Simulation summary

Formula, Space group, Case, Method, Remark, Result
amorphous HfO2 (6.7 OH per nm²) after substitution of Cl for OH at 0.8 per nm², -, "recoil ejection of HfCl from the surface, E_recoil = 14.72 eV applied to HfCl as a whole along the outward surface normal, 6 Hf-O surface bonds, Hf 2.19 Å below the topmost atom, 1.19 nm² cell, 0 K, single trajectory, desorbing fragment = kicked atoms and any ligands dragged along, minus those lost", r²SCAN molecular dynamics, "may be off, as the trajectory didn't conserve energy well; a learned potential made the glass", "perpendicular kinetic energy of the ejecting fragment, t = 148.58 fs 2.20 eV; perpendicular kinetic energy of the ejecting fragment, t = 185.18 fs 2.31 eV; perpendicular kinetic energy of the ejecting fragment, t = 217.18 fs 2.71 eV; perpendicular kinetic energy of the ejecting fragment, t = 251.39 fs 2.40 eV; perpendicular kinetic energy of the ejecting fragment, t = 287.3 fs 1.61 eV"
cubic CeO2, -, B interstitial (B_{i}), DD-RSH-CAM, a lower state may be missing; this method missed its lab check on levels, "zero-phonon line for hole capture in charge state +2 3.00 eV; d_FC (hole capture, initial charge state +2) 0.89 eV; mean phonon energy E_ph for capture of a hole by the +2 charge state 73 meV; classical energy barrier for hole capture by multiphonon emission at charge +2 1.25 eV; PL band maximum ħω_max for radiative capture of a VBM hole in charge state +2 2.11 eV; emission FWHM at 300 K for hole capture in charge state +2 0.64 eV"
"Pca2_1 Hf0.5Zr0.5O2:(La,Ce) with 6.25% La and 3.12% Ce on the cation sublattice and 1.56% charge-compensating V_O on the O sublattice", -, "fully relaxed Zr15Hf14La2CeO63 supercell, one special quasi-random structure", r²SCAN+rVV10, -, "mean Hf charge state from Bader partitioning, positive for electron loss 2.73 e"
clean rhodium (111) surface, -, "ordered monolayer of the thiol C6H6S (R-SH → RS* + ½ H2, R = phenyl), Γ = 4.02 molecules nm⁻², 2/cell", r²SCAN+rVV10 on rev-vdW-DF2 geometries, "not checked against measurements; a ring has leant over, and binds through its carbons", monolayer formation energy per molecule from the uncoated substrate and the vapor (negative values favorable) -2.43 eV
"N adsorbed on clean NiAl(110), coverage 13.0 nm⁻²", -, "reaction NH3(g) → N(surface) + 3/2 H2(g), 0.92 nm² supercell", r²SCAN+rVV10, "this method missed its lab check; a rebuilt layer, which a real surface needn't reach; its electronic state is in doubt; r2SCAN+rVV10's magnetism here may be an artefact", mean energy change of the reaction on going from zero to this coverage 0.27 eV
α-cristobalite SiO2(101) with 4.9 single silanols per nm², -, "C atom (in C6H18SbSi2Zn; bonded to 3 H and Si; one of 6 alike) of the adsorbed product of the step O-ZnCl* + Sb(SiMe3)3 → O-Zn(Sb(SiMe3)2)* + SiMe3Cl (earlier: ZnCl2 binds at O-H and loses Cl as HCl), coverage 0.61 per nm²", r²SCAN+rVV10, the product may have lower forms, d(C–H) 1.09 Å; d(C–Si) 1.88 Å; Δz above the uppermost heavy atom of the adsorbate-free surface 4.3 Å
oxidative addition Ru(CH2CHCH2)2(g) + CH4(g) → RuH(CH2CHCH2)2(CH3)(g), -, -, ωB97X-D3(BJ), -, "Ru partial charge in the first reactant (Hirshfeld scheme) 0.36 e; R_C–H (reacting bond in reactant 2) 1.10 Å; C-H Mayer BO (reacting bond, reactant 2) 1.00; Hirshfeld charge of the carbon atom in the second reactant -0.17 e"
ZrHfO4, Pc, "La–vacancy complex (La_{Zr}–V_{O}), at an O site coordinated by 1 Hf and 2 Zr (mean distance 2.11 Å), magnetic moment 1 μB in charge state 0 and 0 μB in charge state -1", r2SCAN meta-GGA, "such barriers missed their lab check, and real ones can be far lower", "height of the crossing point above the initial-state minimum in the configuration coordinate diagram, electron capture at q = 0 0.00 eV; Marcus barrier for electron capture in charge state 0 0.00 eV"
the aqueous cleavage of the Ge-Si bond of Ge(OH)3-SiH3 (a cluster model of SiGe) by HF2⁻ with NH4⁺, -, "3 further explicit waters, etchant at 1 mol/L, its parts already together, associative path", ωB97M-V/SMD//B3LYP-D4, this method missed its lab check, "Gibbs energy change ΔG for forming the prereaction complex from the separated reactants at 25 °C 10.9 kJ/mol; Gibbs free energy of the first transition state (Ge-F bond formation) relative to the separated reactants at 25 °C 39.9 kJ/mol; free energy ΔG of the reaction intermediate referenced to infinitely separated reactants (adduct, 25 °C) 32.6 kJ/mol; Gibbs free energy of TS2 (Ge–Si bond cleavage with 2 H transfers) relative to the separated reactants at 25 °C 162.2 kJ/mol; G(product complex) − G(separated reactants) at 25 °C 6.8 kJ/mol"
Si3Ge (space group P-4m2) in which As replaces 0.521% of the Si atoms (1.9×10²⁰ cm⁻³), -, "chemically ordered alloy, neutral supercell dopants, site coordinated by 2 Si + 2 Ge, host r2SCAN lattice constants, mm2 site symmetry, SOC neglected", LAK on r²SCAN geometries, "not checked against measurements; another form is close in energy, and other methods may prefer it", number of conduction-band electrons per donor 1
"In-Ga-Zn oxide (amorphous, 2:1:2 metal atomic ratio)", -, "O atom (bonded to 1 Ga and 3 Zn; 3.19 Å from the defect) at an O vacancy holding one H (charge -1; as H on metal; the missing O was bonded to 1 Ga and 3 Zn; nearest metals Zn at 1.7 Å, Ga at 2.1 Å, Zn at 2.5 Å, Zn at 2.8 Å and In at 2.8 Å)", LAK on r²SCAN geometries, "such values missed their lab check; a learned potential made the glass; it may ionize in a larger cell; metals trap two of the electrons, and in HSE06 such forms are almost never as stable as charge +1", C_Q(¹⁷O) 3.88 MHz
the gas-phase dissociation Fe(CO)4(NMe3) → Fe(CO)3(NMe3) + CO, -, -, B2GP-PLYP-D3(BJ)//ωB97X-D3(BJ), not checked against measurements; the double hybrid and the other functionals disagree; spin-contaminated, energy required to break the bond at T = 0 K 3.12 eV
rutile (TiO2), -, "Hg-for-Ti substitution (Hg_{Ti}), N↑ − N↓ equivalent to 0 μB at q = +2 and 1 μB at q = +1", DD-r²SCAN, "one charge is never the lowest (negative U); depends on the cell's size; the host also self-traps holes; such barriers missed their lab check, and real ones can be far lower", Marcus barrier for hole capture in charge state +1 0.00 eV
diffusion of Ga along the Cu(111)–β-Si3N4(0001) coincidence boundary, -, "9:1 supercell match, relative rotation 0°, with the strain (-0.3% and -0.3%) applied to Si3N4", r2SCAN meta-GGA, this method missed its lab check; an idealized interface, energy of Ga in the substitutional position above its ground-state configuration there 0.00 eV; substitutional gallium–copper vacancy pair energy relative to the most stable gallium state there 0.69 eV; ΔE of the Ga interstitial or interstitialcy vs. the most stable Ga configuration there 0.63 eV
cubic AlRh, Pm-3m, "Os diffusing by the vacancy mechanism, replacing rhodium, with a rhodium-site vacancy as its partner", RPBE on r²SCAN geometries, not checked against measurements, "E_b(solute–vacancy), with E_b > 0 for attraction -0.06 eV"
the reaction NH3* + Br* → NH2* + HBr* on Hf/N-terminated HfN(100), -, -, harmonic transition-state theory on RPBE//rev-vdW-DF2, "freeing the products takes more than this barrier; only an estimate, as no saddle converged; a reactant or product has no intact minimum", base-10 logarithm of the per-site forward rate constant in s⁻¹ at 200 °C and unit coverages -10.2; base-10 logarithm of the per-site forward rate constant in s⁻¹ at 300 °C and unit coverages -6.4; base-10 logarithm of the per-site forward rate constant in s⁻¹ at 400 °C and unit coverages -3.7
bare AlN(10-10), -, "ordered monolayer of the alcohol C4H10O (R-OH → RO* + H*, R = butyl, H* on a surface anion), 3.24 molecules per nm², 1 per cell", rev-vdW-DF2, not checked against measurements, monolayer formation energy per molecule from the uncoated substrate and the vapor (negative values favorable) -3.59 eV; reaction energy per unit area relative to the uncoated surface and gas-phase molecules (negative = favorable) -11.6 eV/nm²
In-Zn-O in the amorphous phase (In:Zn at. ratio 1:5), -, "Zn atom (bonded to 4 O; 3.48 Å from the defect) at an O vacancy (charge 0; the missing O was bonded to 4 Zn; nearest metals Zn at 1.6 Å, Zn at 1.7 Å, Zn at 1.8 Å, Zn at 2.5 Å and In at 3.0 Å)", r2SCAN meta-GGA, "such values missed their lab check; a learned potential made the glass; it may ionize in a larger cell; the sign means little, as η is near 1", C_Q (e²qQ/h) of ⁶⁷Zn -17.0 MHz; quadrupolar asymmetry parameter η_Q 0.95
"In-Ga-Zn oxide (amorphous, 1:3:2 metal atomic ratio)", -, "O atom (bonded to 1 In, 1 Ga and 1 Zn; 2.52 Å from the defect) at an O vacancy with one H 2.5 Å away (charge -1; as H on metal; the missing O was bonded to 2 In, 1 Ga and 1 Zn; the metals nearest to the vacant site are In at 1.8 Å, In at 1.9 Å, Ga at 2.3 Å, Zn at 2.5 Å and Zn at 3.7 Å)", r2SCAN meta-GGA, "such values missed their lab check; a learned potential made the glass; metals trap two of the electrons, and in HSE06 such forms are almost never as stable as charge +1", C_Q(¹⁷O) 5.47 MHz; quadrupolar asymmetry parameter η_Q 0.56
HCOOH(ads) → COOH(ads) + H(ads) on Ir(211) at a F precoverage of 12.8 nm⁻², -, supercell area of 1.09 nm², rev-vdW-DF2, "this method missed its lab check on clean surfaces' barriers; the layer rearranges into a higher form than its reference, and a lower one may exist; the clean surface's value is doubtful", "transition-state energy relative to that on the clean surface, both referenced to the gas phase 1.25 eV"
YAG (Al5Y3O12), -, Ir-for-Y substitution (Ir_{Y}), DD-RSH-CAM, a charge may not be stable; the carriers may be the host's own, maximum stable charge state 4 e
the gas-phase dissociative ionization e⁻ + C2F5CH2OH → C2F5 + CH2OH⁺ + 2 e⁻, -, "parent molecule: 2,2,3,3,3-pentafluoro-1-propanol", CCSD(T)//ωB97X-D3(BJ), -, thermodynamic threshold (T = 0 K) 11.49 eV
Li interstitial in a-Ru50Ti50, -, "initial guess: largest voids, structure relaxed, mean across sites", RPBE on r²SCAN geometries, not checked against measurements; a learned potential made the glass, dissolution energy relative to bulk Li 0.58 eV
pristine Ru(0001), -, "band of the symmetric stretch of H bonded to B and Ru (the higher in wavenumber of 2 such; one mode per cell) at the reacting site after the step BH3 → BH2* + H*, 1.0 nm² surface cell", r²SCAN+rVV10, not checked against measurements; the product may have lower forms, IR intensity per cell with the field normal to the surface 0.0 km/mol
zinc-blende BP, F-43m, Ba on B's site, DD-RSH-CAM, this method missed its lab check, (0/-) charge transition level above the VBM 1.13 eV; (0/-) charge transition level below the CBM 0.82 eV
AlH3(N(CH3)3)* → AlH3* + N(CH3)3* on Mo(110) precovered with 8.0 Cl per nm², -, supercell area of 1.12 nm², harmonic transition-state theory on optB88-vdW//rev-vdW-DF2, "the same calculation in rev-vdW-DF2 missed its lab check on clean surfaces' barriers; the layer rearranges into a higher form than its reference, and a lower one may exist; it may split as it lands; the barrier may be too high, as the path starts above the reactants' lowest state; only an estimate, as no saddle converged; may be too fast, as any rise to the separated fragments isn't counted", log10 of the rate constant of the forward reaction in s⁻¹ at 200 °C -8.3; log10 of the rate constant of the forward reaction in s⁻¹ at 300 °C -4.3; log10 of the rate constant of the forward reaction in s⁻¹ at 400 °C -1.4
amorphous In-Ga oxide (In:Ga = 1:2), -, "O atom (bonded to 3 Ga; 2.59 Å from the defect) at an O vacancy holding one H (charge -1; as H on metal; the missing O was bonded to 1 In and 2 Ga; nearest metals Ga at 1.6 Å, In at 1.7 Å, Ga at 2.1 Å, Ga at 3.2 Å and Ga at 3.8 Å)", r2SCAN meta-GGA, "not checked against measurements; a learned potential made the glass; metals trap two of the electrons, and in HSE06 such forms are almost never as stable as charge +1; without the cell's charged background, about 0.2 eV higher per unit of positive charge; with the core hole its sign may differ", "initial-state ΔBE(O 1s) vs. the O mean in the defect-free film -0.01 eV; O 1s BE shift (initial state only, same atom, defective minus pristine) -0.06 eV"
In-Ga-O in the amorphous phase (In:Ga at. ratio 3:1), -, "O atom (bonded to 3 In at 2.08 to 2.24 Å), defect-free, melt-quenched sample 6", LAK on r²SCAN geometries, such values missed their lab check; a learned potential made the glass, C_Q(¹⁷O) 4.54 MHz
W(110) with an adatom, -, "added W atom (originally bonded to 4 W) carrying 4 CO, 1.77 nm² cell", r²SCAN+rVV10, a state may be metastable, Bader charge q of the tungsten atom 1.38 e; total net charge on the ligands (Bader) -4.20 e; outward shift of the W atom 0.25 Å; shortest tungsten–surface bond length 2.61 Å; number of surface bonds retained by the W atom 4
alpha-Al2O3, -, "Cl–Ga complex (Cl_{O}–Ga_{Al}), minimum-energy configuration at every charge state", r2SCAN meta-GGA, not checked against measurements, "lowest diagonal component of the elastic dipole tensor in its principal axes, for charge state -1 and a Fermi level at the valence band edge (positive if it swells the crystal) 25.0 eV; intermediate principal value of the elastic dipole tensor (positive = expansive) for charge state -1, Fermi level at the VBM 43.9 eV; highest principal component of the elastic dipole tensor, P_max (charge state -1, Fermi level at the valence band maximum, positive for expansion of the host) 50.9 eV"
reaction Cu(hfac)(vtms)(g) → SiO2(s) + Cu(s) + 33/4 C(s) + 7/4 CH4(g) + 6 HF(g), -, "hfac: hexafluoroacetylacetonate, vtms: vinyltrimethylsilane, SiC5H12", optB88-vdW//rev-vdW-DF2, "this method missed its lab check, putting depositions too far uphill", electronic contribution to the reaction energy -8.92 eV; reaction free energy at 200 °C with each gas at 1 bar -13.08 eV; reaction free energy at 300 °C with each gas at 1 bar -13.89 eV; reaction free energy at 400 °C with each gas at 1 bar -14.68 eV
Ga-Zn-O in the amorphous phase (Ga:Zn at. ratio 5:1), -, "O atom (bonded to 3 Ga; to 3 Ga and 1 Zn without the defect; 2.89 Å from the defect) at an O vacancy (charge 0; the missing O was bonded to 3 Ga; nearest metals Ga at 1.6 Å, Ga at 1.7 Å, Ga at 2.1 Å, Zn at 2.8 Å and Ga at 3.0 Å)", LAK on r²SCAN geometries, such values missed their lab check; a learned potential made the glass, C_Q(¹⁷O) 4.11 MHz